{"compound": "Rh", "space_group": "Fm-3m", "system": "Sc migration by the vacancy mechanism, on Rh's site, paired with a vacancy of Rh", "method": "RPBE on r2SCAN geometries", "remark": "the same calculation in r2SCAN missed its lab check on differences between solutes", "activation energy of diffusion with equilibrium vacancies [eV]": 3.25, "activation energy for diffusion with a frozen-in vacancy concentration [eV]": 1.49}
{"compound": "amorphous In-Ga-Zn oxide (In:Ga:Zn = 2:3:1)", "system": "O atom (neighbours Ga at 1.84 Å (which has 4 O), Ga at 1.86 Å (4 O), Zn at 2.01 Å (5 O)), defect-free, quenched sample 3, 1 eV broadening, energy scale calibrated to ZnO's measured peak", "method": "r2SCAN with a full core hole", "remark": "such values missed their lab check; a learned potential made the glass", "onset energy of the oxygen K-edge NEXAFS spectrum at the 0.25 Mb level [eV]": 532.46, "center of gravity of the O K-edge absorption from 528 to 548 eV [eV]": 538.82, "photon energy of the 1st of 3 absorption maxima at the oxygen K edge [eV]": 534.0, "energy of the 2nd of 3 peaks in the O K-edge XANES [eV]": 537.4, "O K-edge XANES peak position (peak 3 of 3) [eV]": 544.8}
{"compound": "H-terminated Ge(100)-(2×1) with one H per dimer atom", "system": "reaction Ge-H* + AlCl3 → Ge-Cl* + AlHCl2 (ligand's swap with surface hydrogen), A = 1.28 nm² per surface cell", "method": "transition-state theory on HSE06-D3(BJ)//r2SCAN+rVV10", "remark": "not checked against measurements; the products lie above the transition state", "log10(k/s⁻¹) from the adsorbed state at 400 °C": 6.6}
{"compound": "uncovered (111) face of copper", "system": "band of the symmetric Mo-C stretch of C bonded to Mo and O (mixed with the skeletal bend at C bonded to Mo and O; one mode per cell) at the reacting site after the step Mo(CO)6 → Mo(CO)5* + CO*, in-plane cell area of 0.9 nm²", "method": "r2SCAN+rVV10", "remark": "the product may have lower forms", "average length of the stretching bonds [angstrom]": 2.017, "longitudinal interatomic force constant (Cartesian IFC) of the bond [eV/Å²]": 8.9, "weight of the assigned motion in the band [%]": 76}
{"compound": "aniline adsorbed on AlN(10-10), with one OH on each top Al and one H on each top N", "system": "adsorbed without dissociation, 1.08/nm²", "method": "r2SCAN+rVV10", "remark": "the surface is metastable, as it has a lower form", "O-H(surf)···N hydrogen bond length (shortest, H···N) [angstrom]": 1.82, "largest change in nitrogen-hydrogen bond length on adsorption [angstrom]": 0.013}
{"compound": "RhSi growth on the Si-terminated (011) surface of MnP-type RhSi (lattice parameters b < a < c) by thermal ALD with [RhCl(PF3)2]2 first and SiH4 second", "system": "doses: 10 Pa for 2 s then 100 Pa for 10 s, with 5 s purges", "method": "a mean-field microkinetic model on optB88-vdW//rev-vdW-DF2 (worse than guessing on published processes)", "remark": "this model missed its lab check; growth from the precursor alone may be false; some by-products' volatility is assumed; saturation is unsure, as dense layers rebuild the surface; self-limited growth, with solid SiP favoured; not yet steady", "net Rh deposition per ALD cycle at 300 °C [atoms/nm²]": 1.8, "net Si deposition per ALD cycle at 300 °C [atoms/nm²]": 2.4}
{"compound": "clean InP(110) slab", "system": "surface In atom (bonded to 3 P, and to N of the adsorbate; 0.5 Å below the adsorbate-free surface's top heavy atom) beside intact adsorbed NH3, at a coverage of 0.68/nm²", "method": "r2SCAN ΔSCF on r2SCAN+rVV10 geometries", "remark": "its lab check passed, but had no case like this", "binding energy offset of the indium 3d5/2 photoemission peak from the substrate's own peak [eV]": 0.03, "initial-state In 3d5/2 chemical shift referenced to the substrate signal [eV]": -0.23, "final-state contribution to the In 3d5/2 core-level shift relative to the substrate peak [eV]": 0.26}
{"compound": "SiHCl3 adsorbed on Si-terminated CoSi2(111) precovered with 0.7 iPr-dad per nm²", "system": "1.49 nm² cell, iPr-dad: 1,4-diisopropyl-1,4-diazabutadiene", "method": "r2SCAN+rVV10//rev-vdW-DF2", "remark": "the same calculation in rev-vdW-DF2 missed its lab check on clean surfaces; the clean surface's cell may differ in width", "change in adsorption energy relative to the clean surface (positive = weaker binding) [eV]": -0.10}
{"compound": "free-standing α-Al2O3 in the corundum structure (R-3c, (0001) slab, thickness = 7 cation layers)", "system": "2×2 periodicity, unpassivated, Ga substituted for Al at 1 per 78 Å² cell in cation layer 1 from the surface, orientation indexed to a = 4.8 Å, b = 4.8 Å, c = 13.0 Å", "method": "r2SCAN on r2SCAN+rVV10 geometries", "remark": "the same calculation in r2SCAN+rVV10 missed its lab check", "segregation energy of gallium relative to the middle of the film, negative if favourable [eV per Ga]": -0.549}
{"compound": "amorphous InZnO_x (In/Zn = 5/1)", "system": "O atom (bonded to 2 In and 1 Zn at 1.85 to 2.15 Å), quenched sample no. 4, free of defects", "method": "LAK on r2SCAN geometries", "remark": "such values missed their lab check; a learned potential made the glass", "¹⁷O quadrupolar coupling constant C_Q [MHz]": 3.27}
{"compound": "the reaction SiH2I2* → SiHI2* + H* on Ni/Si-terminated NiSi(111) precovered with 2.6 PF3 per nm²", "system": "1.16 nm² cell", "method": "harmonic transition-state theory on RPBE//rev-vdW-DF2", "remark": "the barrier may be too high, as the path starts above the reactants' lowest state; the layer rearranges into a higher form than its reference, and a lower one may exist; any barrier to entering the layer is left out", "common logarithm of the reaction probability per surface collision from the gas phase at 300 °C, layer blocking not included": -17.7}
{"compound": "CH2CCH(a) → CHCCH(a) + H(a) on RuAl(110)-Al/Ru", "method": "harmonic transition-state theory on RPBE//rev-vdW-DF2", "log10 of the rate constant of the forward reaction in s⁻¹ at 200 °C": 5.8, "log10 of the rate constant of the forward reaction in s⁻¹ at 300 °C": 7.0, "log10 of the rate constant of the forward reaction in s⁻¹ at 400 °C": 7.9, "log10(k_rev/s⁻¹) at 300 °C, per site at unit coverages": 8.2}
{"compound": "fluorinated monoclinic HfO2(001), with 7.6 bridging F per nm²", "system": "O atom (bonded to Ru; one of 3 alike) of intact adsorbed RuO4, coverage 0.95 per nm²", "method": "r2SCAN ΔSCF on r2SCAN+rVV10 geometries", "remark": "not checked against measurements; one of several forms of this termination; the surface is metastable, as it has a lower form", "O 1s CLS in the initial-state approximation, relative to O bonded to Ru in isolated RuO4 molecules [eV]": 0.90}
{"compound": "interstitial O in amorphous In-Ga oxide (In:Ga = 1:1)", "system": "charge 0, as a peroxide ion, with O bonded to Ga at 1.94 Å, In at 2.27 Å, and O bonded to Ga at 1.89 Å, Ga at 2.07 Å", "method": "DFT (r2SCAN)", "remark": "a learned potential made the glass", "length of the O-O bond [angstrom]": 1.470, "highest local vibrational mode frequency of the defect (harmonic, frozen host) [cm⁻¹]": 888, "Bader charge averaged over those O atoms [e]": -0.71}
{"compound": "the reaction CH3CNCH3* → CH3N* + CH3C* on Al-terminated NiAl(100)", "method": "rev-vdW-DF2", "remark": "not checked against measurements", "surface reaction energy ΔE, each adsorbate in its own cell [eV]": 0.05}
{"compound": "Si–O bond cleavage in Si(OH)3-OH by F⁻ in aqueous solution", "system": "associative attack at 1 molar etchant, with 4 more water molecules included explicitly", "method": "ωB97M-V/SMD//B3LYP-D4", "remark": "this method missed its lab check", "free energy of the pre-reaction complex with respect to the isolated reactants at 25 °C [kJ/mol]": 5.6, "Gibbs energy of activation Δ‡G for TS1 measured from the isolated reactants (formation of the Si-F bond, 25 °C) [kJ/mol]": 31.9, "ΔG_IM relative to the sum of the isolated reactants (adduct intermediate, T = 25 °C) [kJ/mol]": 22.6, "ΔG(TS2, Si–O cleavage + H transfer) vs. separated reactants at 25 °C [kJ/mol]": 70.9, "ΔG of the product complex vs. separated reactants (25 °C) [kJ/mol]": 23.0}
{"compound": "gas-phase silylation WH2Cp2 + Si2Cl6 → WH(SiCl3)Cp2 + SiHCl3", "method": "ωB97X-D3(BJ)", "r(W–Si) for the bond formed in the first product [angstrom]": 2.47, "W–Si Mayer bond order in the first product (new bond)": 0.98, "q_Hirshfeld(W) in product 1 [e]": 0.15, "Si-H bond length in the second product (bond formed by the reaction) [angstrom]": 1.47, "MBO of the newly formed Si–H bond in product 2": 0.94, "partial atomic charge of silicon in the second product (Hirshfeld method) [e]": 0.35}
{"compound": "zinc blende CdTe", "system": "interstitial Pd atom", "method": "DD-RSH-CAM", "remark": "a lower state may be missing; spin-orbit coupling matters here, and is left out; less sure for a partly filled d or f shell; this method missed its lab check", "(+1/0) donor level above the valence band [eV]": 0.42, "(+1/0) donor level below the conduction band [eV]": 1.54}
{"compound": "Mo5Si3-on-Mo5Si3(110) thermal ALD (Si-terminated starting surface, MoCl4 pulse then SiH2Cl2 pulse)", "system": "doses: 10 Pa for 2 s then 100 Pa for 10 s, with 5 s purges", "method": "a mean-field microkinetic model on optB88-vdW//rev-vdW-DF2 (worse than guessing on published processes)", "remark": "this model missed its lab check; some by-products' volatility is assumed; self-limited growth, off the film's composition; the amount may depend on the film's assumed reach; the outcome rests on a by-product's vapour pressure, which is very unsure", "net Mo deposition per ALD cycle at 400 °C [atoms/nm²]": 4.4, "net Si deposition per ALD cycle at 400 °C [atoms/nm²]": 8.8}
{"compound": "Al(CH3)2Cl2 adsorbed on Al/Cu-terminated η2-CuAl(001) (axes b < c < a)", "method": "rev-vdW-DF2", "remark": "some starts fell apart, so it may be short-lived", "nearest-neighbour Cl_ads–Al_surf distance [angstrom]": 2.38, "d(Al–C) in the adsorbate [angstrom]": 1.95, "d(Al–Cl) in the adsorbate [angstrom]": 2.33}
{"compound": "clean InN (11-20) facet", "system": "reaction Ga(C2H5)3(g) → Ga(C2H5)2* + C2H5* (dissociative adsorption; Ga(C2H5)2 goes to the N atom and C2H5 to the In atom) at two bonded surface atoms (bare In and bare N), A = 1.40 nm² per surface cell", "method": "HSE06-D3(BJ)//r2SCAN+rVV10", "remark": "not checked against measurements", "E_ads of the unreacted molecule (negative = bound) [eV]": -2.53, "E_rxn (product vs. separated reactants) [eV]": -2.65}
{"compound": "amorphous Ga-Zn oxide (Ga:Zn = 1:5)", "system": "O atom (bonded to 2 Ga and 1 Zn; 2.96 Å from the defect) at an O vacancy with one H 2.8 Å away (charge -1; as H on metal; the missing O was bonded to 1 Ga and 2 Zn; the metals nearest to the vacant site are Zn at 1.5 Å, Ga at 1.6 Å, Zn at 1.9 Å, Zn at 3.2 Å and Zn at 3.5 Å)", "method": "LAK on r2SCAN geometries", "remark": "such values missed their lab check; a learned potential made the glass; metals trap two of the electrons, and in HSE06 such forms are almost never as stable as charge +1", "¹⁷O quadrupolar coupling constant C_Q [MHz]": 4.96}
{"compound": "pre-reactive complex for the protonolysis reaction Si(CH3)2(OH)2 + H2O → Si(CH3)(OH)3 + CH4 in the gas phase", "system": "multiplicity: singlet", "method": "ωB97X-D3(BJ)", "H–C distance (bond formed in the reaction) [angstrom]": 3.36, "bond order (Mayer) of the H–C bond formed on going from reactants to products": 0.00}
{"compound": "amorphous multicomponent oxide with In, Ga and Zn cations in a mole ratio of 3:2:1", "system": "In atom (bonded to 5 O; 3.33 Å from the defect) at interstitial H (charge -1; as H on metal; nearest metals Ga at 1.7 Å, Ga at 1.9 Å, Ga at 2.8 Å, Ga at 2.9 Å and In at 3.3 Å)", "method": "DFT (r2SCAN)", "remark": "such values missed their lab check, which had only other elements; a learned potential made the glass; usually not the lowest form at this charge", "quadrupole coupling constant C_Q of ¹¹⁵In [MHz]": 226, "η_Q": 0.69}
{"compound": "gaseous Mg(OH)(acac)", "system": "name: (acetylacetonato)(hydroxo)magnesium", "method": "G0W0@ωB97X-D3(BJ)//ωB97X-D3(BJ)", "remark": "not checked against measurements", "E_B of occupied level 20 (numbered from the HOMO, degenerate levels grouped) [eV]": 25.0, "E_B of occupied level 21 (numbered from the HOMO, degenerate levels grouped) [eV]": 28.5, "E_B of occupied level 22 (numbered from the HOMO, degenerate levels grouped) [eV]": 31.8}
{"compound": "amorphous multicomponent oxide with In, Ga and Zn cations in a mole ratio of 1:2:1", "system": "Ga atom (with a share of the trapped electrons; neighbours O at 1.89, 1.95 and 1.96 Å; nearest metal Ga at 2.49 Å; 2.61 Å from the defect) at interstitial H (charge -1; as a hydroxyl; nearest metals Zn at 2.3 Å, Ga at 2.6 Å, In at 2.7 Å, In at 2.7 Å and In at 2.8 Å)", "method": "DFT (r2SCAN)", "remark": "not checked against measurements; a learned potential made the glass; metals trap two of the electrons, and in HSE06 such forms are almost never as stable as charge +1; includes a lasting rearrangement of the glass; without the cell's charged background, about 0.2 eV higher per unit of positive charge; with the core hole its sign may differ", "initial-state gallium 1s core-electron binding energy minus its mean value in the film without defects [eV]": 0.42, "initial-state Ga 1s core-level binding energy shift relative to the same atom in the defect-free structure [eV]": 0.60}
{"compound": "AlSb (F-43m) with Cd on 3.12% of the Al sites (5.4×10²⁰ cm⁻³)", "system": "periodic array of neutral dopants, at the undoped r2SCAN+rVV10 lattice, no spin-orbit coupling", "method": "HSE06 on r2SCAN geometries", "remark": "this method missed its lab check", "free-hole optical mass m_opt [m₀]": 0.419, "unscreened plasma energy ħω_p [eV]": 1.33}
{"compound": "unsupported (011) nanosheet comprising 12 cationic layers of orthorhombic Pca21-ZrO2", "system": "polar along c, each face carrying 3 H2O per 38 Å² cell, with 1 H⁺ fewer on the positive face and 1 more on the negative face", "method": "one-shot HSE06 on r2SCAN+rVV10 orbitals and geometries", "remark": "not checked against measurements; some molecules are loosely bound and turn easily; sensitive to the arrangement of H; the k-mesh can miss a band edge", "electron affinity χ of the positively poled surface, referenced to the bulk conduction band minimum [eV]": 1.20, "electron affinity from the bulk CBM at the negative polar surface [eV]": 1.77}
{"compound": "atomic Al adsorbed on Al-terminated θ-CuAl2(001) precovered with 8.2 F per nm²", "system": "in-plane cell area 1.83 nm²", "method": "rev-vdW-DF2", "remark": "this method missed its lab check on clean surfaces; the surface itself rearranges; may include a further rebuilding of the surface; the clean surface's cell may differ in width", "change in adsorption energy relative to the clean surface (positive = weaker binding) [eV]": 0.41}
{"compound": "bare β-Si3N4(0001)", "system": "Si atom (in Cl4Si2; bonded to Cl and Si, and to 3 N of the surface) of reacted Si2Cl6 (split into Cl4Si2 (on N and Si) and 2 × Cl (on Si)), coverage 0.67 per nm²", "method": "HSE06 ΔSCF on r2SCAN+rVV10 geometries", "remark": "not checked against measurements; the surface is metastable, as it has a lower form; other products may be lower", "Si 2p3/2 binding energy shift relative to Si bonded to 3 Cl and Si in gas-phase Si2Cl6 [eV]": -0.74}
{"compound": "amorphous In-Zn oxide (In:Zn = 1:1)", "system": "O atom (neighbours Zn at 1.91 Å (which has 4 O), In at 2.12 Å (5 O), In at 2.13 Å (6 O), In at 2.52 Å (4 O); 3.52 Å from the defect) at an O vacancy holding one H (charge -1; as H on metal; the missing O was bonded to 3 In; nearest metals In at 2.1 Å, In at 2.2 Å, In at 2.3 Å, Zn at 3.1 Å and Zn at 3.2 Å)", "method": "LAK on r2SCAN geometries", "remark": "such values missed their lab check; a learned potential made the glass; it may ionize in a larger cell; metals trap two of the electrons, and in HSE06 such forms are almost never as stable as charge +1", "¹⁷O quadrupolar coupling constant C_Q [MHz]": -2.62, "η_Q": 0.63}
{"compound": "isolated Ag_ad on Ir(111) (biaxial tension, ε = 3%)", "method": "RPBE", "remark": "the same calculation in r2SCAN+rVV10 missed its lab check on metal adatoms", "adatom adsorption energy, E_ads = E(slab+atom) − E(slab) − E(atom) [eV]": -2.155}